Calculated properties

compound; system; theory; remark; total electron-impact ionization cross section at 15 eV [Å²]; total electron-impact ionization cross section at 20 eV [Å²]; total electron-impact ionization cross section at 30 eV [Å²]; total electron-impact ionization cross section at 50 eV [Å²]; total electron-impact ionization cross section at 70 eV [Å²]; total electron-impact ionization cross section at 100 eV [Å²]
gaseous GaF(OH)2; name: fluorodihydroxogallium; binary-encounter-Bethe (BEB) theory on Hartree-Fock orbitals with an ωB97M-V threshold; not checked against measurements; 0.213; 1.25; 3.32; 5.53; 6.45; 6.83
gaseous FNO; name: nitrosyl fluoride; binary-encounter-Bethe (BEB) theory on Hartree-Fock orbitals with an ωB97M-V threshold; not checked against measurements; 0.0782; 0.391; 1.43; 2.73; 3.31; 3.60